Calculated properties

HSE06 run on diamond (carbon), Pt_C defect, charge +1, spin 1/2, about C3v symmetry, nucleus: C with 4 C at 1.52 to 1.54 Å, 3.65 Å from the atom with the most spin, mean of 3 alike finished: smallest-magnitude principal value of the ¹³C hyperfine tensor = 5.85 MHz, A(¹³C) principal value (second largest in magnitude) = 5.94 MHz, ¹³C hyperfine principal value A_zz (largest in magnitude) = 9.50 MHz, core-polarization contribution to the ¹³C isotropic hyperfine coupling constant = -0.93 MHz
HSE06 run on 4H-silicon carbide, F_C-Ge_Si pair, 4H polytype, charge 0, spin 1/2, on the hexagonal site of Si and the quasi-cubic site of C, about C1 symmetry, nucleus: C with 4 Si at 1.83 to 1.89 Å, 1.83 Å from the atom with the most spin finished: smallest-magnitude principal value of the ¹³C hyperfine tensor = 22.3 MHz, A(¹³C) principal value (second largest in magnitude) = 22.6 MHz, ¹³C hyperfine principal value A_zz (largest in magnitude) = 29.2 MHz, core-polarization contribution to the ¹³C isotropic hyperfine coupling constant = -0.10 MHz